* Si-N bond breaking by H2O, with assistance from H₃PO₄, in the water-solvated Si(CH₂SiH₃)(OH)₂-NHSiH₃ cluster model of SiCN, associative attack at 1 molar etchant, with 3 more water molecules included explicitly: ωB97M-V/C-PCM//B3LYP-D4 (remark: this method missed its lab check) Gibbs energy of the reactant complex relative to the separated reactants (25 °C) 30.4 kJ/mol, Gibbs energy of the first transition state relative to the separated reactants (Si-O forms, 25 °C) 45.5 kJ/mol, Gibbs energy of the first intermediate relative to the separated reactants (adduct, 25 °C) 34.2 kJ/mol, Gibbs energy of the second intermediate relative to the separated reactants (adduct, 25 °C) 24.7 kJ/mol, Gibbs energy of the third transition state relative to the separated reactants (Si-N breaks, 25 °C) 26.1 kJ/mol, Gibbs energy of the product complex relative to the separated reactants (25 °C) -31.8 kJ/mol
* Si(CH₃)₃–OSiH₃ + NH₂O⁻(aq) (Si–O cleavage, low-k SiCOH cluster model), associative attack at 1 molar etchant, with 3 more water molecules included explicitly: ωB97M-V/C-PCM//B3LYP-D4 (remark: this method missed its lab check) Gibbs energy of the reactant complex relative to the separated reactants (25 °C) 37.9 kJ/mol, Gibbs energy of the first transition state relative to the separated reactants (Si-O forms, 25 °C) 48.1 kJ/mol, Gibbs energy of the intermediate relative to the separated reactants (adduct, 25 °C) 42.0 kJ/mol, Gibbs energy of the second transition state relative to the separated reactants (Si-O breaks, 25 °C) 53.2 kJ/mol, Gibbs energy of the product complex relative to the separated reactants (25 °C) 9.6 kJ/mol
* Si-Br bond breaking in SiH₃-Br (etchant: HF, solvent: water), associative attack at 1 molar etchant, with 3 more water molecules included explicitly: PBE0-D3(BJ)/SMD//B3LYP-D4 (remark: this method missed its lab check) Gibbs energy of the reactant complex relative to the separated reactants (25 °C) 24.1 kJ/mol, Gibbs energy of the first transition state relative to the separated reactants (Si-F forms and 2 H transfers, 25 °C) 25.7 kJ/mol, Gibbs energy of the intermediate relative to the separated reactants (adduct, 25 °C) -2.9 kJ/mol, Gibbs energy of the product complex relative to the separated reactants (25 °C) -25.0 kJ/mol
* the aqueous cleavage of the As-O bond of As(OH)2-OAs(OH)2 (a cluster model of the native oxide of a III-V compound of As) by H3PO4, 3 further explicit waters, etchant at 1 mol/L, direct path with no adduct: LC-ωPBE-D3(BJ)/SMD//B3LYP-D4 (remark: this method missed its lab check) Gibbs energy of the reactant complex relative to the separated reactants (25 °C) 33.2 kJ/mol, Gibbs energy of the transition state relative to the separated reactants (As-O forms and As-O breaks, 25 °C) 65.3 kJ/mol, Gibbs energy of the product complex relative to the separated reactants (25 °C) 17.2 kJ/mol
* the aqueous cleavage of the Si-Si bond of Si(SiH3)F2-SiH3 (a cluster model of silicon) by HF2⁻ with NH4⁺, 3 further explicit waters, etchant at 1 mol/L, its parts already together, associative path: r²SCAN-D4/SMD//B3LYP-D4 (remark: this method missed its lab check) Gibbs energy of the reactant complex relative to the separated reactants (25 °C) 22.0 kJ/mol, Gibbs energy of the first transition state relative to the separated reactants (Si-F forms, 25 °C) 22.5 kJ/mol, Gibbs energy of the first intermediate relative to the separated reactants (adduct, 25 °C) -1.8 kJ/mol, Gibbs energy of the second intermediate relative to the separated reactants (with the bond broken and a new group on the center, 25 °C) 53.4 kJ/mol, Gibbs energy of the third intermediate relative to the separated reactants (with the bond broken and a new group on the center, 25 °C) 30.6 kJ/mol, Gibbs energy of the product complex relative to the separated reactants (25 °C) -124.5 kJ/mol
* aqueous cleavage of the Si-Si bond of SiH3-SiH3 (a cluster model of silicon) by F⁻, associative attack at 1 molar etchant, with 3 more water molecules included explicitly: PBE0-D3(BJ)/SMD//B3LYP-D4 (remark: this method missed its lab check) Gibbs energy of the reactant complex relative to the separated reactants (25 °C) 32.9 kJ/mol, Gibbs energy of the first transition state relative to the separated reactants (Si-F forms, 25 °C) 61.2 kJ/mol, Gibbs energy of the first intermediate relative to the separated reactants (adduct, 25 °C) 58.9 kJ/mol, Gibbs energy of the second intermediate relative to the separated reactants (with the bond broken and a new group on the center, 25 °C) 95.1 kJ/mol, Gibbs energy of the third intermediate relative to the separated reactants (with the bond broken and a new group on the center, 25 °C) 84.5 kJ/mol, Gibbs energy of the fourth transition state relative to the separated reactants (H transfer, 25 °C) 91.6 kJ/mol
* Si–Si bond scission in Si(OH)₃-SiH₃ (Si cluster model) by aqueous HF in the presence of HCl, explicit solvation by 3 extra waters, 1 molar etchant in preassociated form, associative channel: DLPNO-CCSD(T)/CBS//B3LYP-D4 plus ωB97M-V/SMD solvation (remark: this method missed its lab check) Gibbs energy of the reactant complex relative to the separated reactants (25 °C) 16.0 kJ/mol, Gibbs energy of the first transition state relative to the separated reactants (Si-F forms and H transfer, 25 °C) 64.6 kJ/mol, Gibbs energy of the intermediate relative to the separated reactants (adduct, 25 °C) 48.2 kJ/mol, Gibbs energy of the second transition state relative to the separated reactants (Si-Si breaks and 2 H transfers, 25 °C) 93.9 kJ/mol, Gibbs energy of the product complex relative to the separated reactants (25 °C) -124.3 kJ/mol
* Si–C bond cleavage in the SiC or SiCO cluster model Si(CH₂SiH₃)F₂-CH₂SiH₃ by HF in aqueous solution, associative attack at 1 molar etchant, with 3 more water molecules included explicitly: PBE0-D3(BJ)/SMD//B3LYP-D4 (remark: this method missed its lab check) Gibbs energy of the reactant complex relative to the separated reactants (25 °C) 31.7 kJ/mol, Gibbs energy of the first transition state relative to the separated reactants (Si-F forms and H transfer, 25 °C) 46.8 kJ/mol, Gibbs energy of the intermediate relative to the separated reactants (adduct, 25 °C) 45.7 kJ/mol, Gibbs energy of the second transition state relative to the separated reactants (Si-C breaks and 2 H transfers, 25 °C) 155.9 kJ/mol, Gibbs energy of the product complex relative to the separated reactants (25 °C) -35.6 kJ/mol